First-principles data

- CdCl2 (R-3m), sheet, 3 layers: DFT-LDA (remark: doubtful) directional harmonic mean hole mass ⟨1/mh*⟩⁻¹ 1.046 mₑ
- Sn3CuO4 (P4mm), In substituting for Cu, 1 in 4: rVV10 lattice constant a 3.887 Å, length of lattice vector c 9.512 Å, ⟨d⟩ from the doped site to its 4 NNs 2.272 Å, atomic volume change ΔΩ/Ω0 4.321 %
- tetragonal Ga4Ta3NbO16 (I-42m): DFT (r2SCAN) electron effective mass 0.60 mₑ
- tetragonal Ti2NbN3(001) (I4/mmm), 6.4 Å thick: PET-OMat-S (machine-learned potential) E_surf 1.15 J m⁻²
- monoclinic PdNb2S3Se3 (Cm), sheet, 2 layers thick: r²SCAN+D3(BJ) mean distance to the closest neighbouring atom 2.440 Å, geometric thickness (center to center of the outermost atoms) 9.542 Å, average layer-to-layer distance 6.028 Å
- monoclinic chromium dibromide (C2/m), sheet, 2 layers thick: PBE+D3(BJ) (remark: not the ground state) cleavage energy 0.26 J m⁻²
- rhombohedral ScCdInO4(11-20) (R3m), 8.5 Å thick: PBE0 ionization potential 6.68 eV
- cubic CoPd(001) (Fd-3m), 7.5 Å thick: DFT (PBE) mean distance to the closest neighbouring atom 2.476 Å, vertical distance between the film's topmost and bottommost nuclei 5.818 Å, closest atom–atom distance 2.276 Å
- monoclinic RbFeS2(001) (C2/c), 4.8 Å thick: hybrid DFT (HSE06) (remark: doubtful: this k-mesh is coarse for a metal) ionization potential 5.05 eV
- trigonal Cd2HgS2Te(11-20) (P3m1), 8.6 Å thick: HSE03 ionization potential 5.80 eV
- trigonal Sn3PtSe8 (P-3m1), neutral interstitial tin (Sn_i), 36-atom supercell, elemental reference states: DFT-LDA (remark: doubtful: it includes the strain energy of another functional's geometry) ΔEf -0.44 eV
- orthorhombic GeSc2SeTe3 (Imm2): hybrid DFT (HSE06) theoretical energy band gap 0.69 eV
- germanium monosulfide, neutral missing germanium atom (VGe) in a sheet, 32-atom supercell: DFT (PBEsol) electron affinity (EA) 4.93 eV
- monoclinic CdHgZn3S5 (Cm), neutral missing zinc atom (VZn) (site 2 of 3), 30-atom supercell: DFT (PBEsol) (remark: doubtful: the moment doesn't fit the electron count, so bands are partly filled on this k-mesh) total magnetic moment per cell 0.938 μB, largest local magnetic moment (spin contribution) 0.128 μB
- monoclinic Hf3ZrS5Se3 (Pm), sheet, 1 ML: DFT-LDA (remark: doubtful: it includes the strain energy of another functional's geometry) formation energy -1.50 eV per atom
- orthorhombic ZrTaMo(010) (Cmmm), 6.9 Å thick: WC average DOS within approximately ±0.2 eV of the Fermi level 1.511 states/eV per atom